Simulation summary

PBEsol ΔSCF on r2SCAN geometries run on monoclinic HfO2 (space group P21/c), Lu on Hf's site next to Nb on Hf's site, charge 0, atom: Nb with 7 O at 1.89 to 2.25 Å, part of the defect (remark: such values missed their lab check, which had only other elements) finished: Nb 3d XPS chemical shift vs. Nb on the Hf site (q = +1) = -0.29 eV